Computed values

With HSE06, we obtain for a (11-20) film of InGaNAs (about 8 Å thick (on the ordered crystal's own axes), with Sb for the outermost As) an ionisation energy of 5.2 eV.
With PBE, we obtain for a (11-20) thin film of HgCdS2 (around 8 angstroms thick, outermost sulfur swapped out for tellurium) an ionisation energy of 5.3 eV.
Calculations on SnSi3 (100) in Pmn2_1 (hydrogen-terminated film, 6.0 Å thick) with r²SCAN yield an ionisation energy of 4.9 eV.
Calculations on the (001) surface of alpha-cristobalite SiO2 in P41212 (15.8 Å film) with r²SCAN yield an ionisation energy of 8.3 eV. In the lab, SiO2 (amorphous) shows an ionisation energy of 9.4 eV.
With LDA, we obtain for a nanosheet of Bi2Sb2SeTe5 an ionisation energy of 5.4 eV.
With r2SCAN+D4, we obtain for a nanosheet of CdCaBr4 an ionisation energy of 7.8 eV.
With LDA, we obtain for PbFCl-type yttrium oxide chloride (100) (5.9 Å thick layer) an ionisation energy of 6.6 eV.
Calculations on tetragonal hafnium(IV) oxide (100) (16.2 Å thick layer) with HSE06@PBE yield an ionisation energy of 6.9 eV.
With PBE+D3(BJ), we obtain for a sheet of SiP an ionisation energy of 6.0 eV.
Calculations on a nanosheet of MoW2Te4Se2 with HSE06@PBE yield an ionisation energy of 4.9 eV.
Calculations on a nanosheet of Bi2Sb2SeSTe4 with r2SCAN+rVV10 yield an ionisation energy of 5.3 eV.
With HSE06, we obtain for the (010) surface of brookite TiO2 in Pbca (9.3 Å film) an ionisation energy of 9.0 eV. When TiO2 (phase not stated) is measured, the ionisation energy is 7.3 eV.
Calculations on the (11-20) surface of In3PSb2 in P3m1 (9.1 Å film) with PBE yield an ionisation energy of 4.8 eV.
Calculations on a nanosheet of BiSbSe2Te in R3m (1L) with PBE0@PBE yield an ionisation energy of 6.2 eV.
Calculations on rock salt strontium monoxide (001) in Fm-3m (10.4 Å thick layer) with HSE06 yield an ionisation energy of 4.5 eV.
Calculations on Mg2STe (11-20) in P3m1 (4.3 Å thick layer) with LDA yield an ionisation energy of 5.8 eV.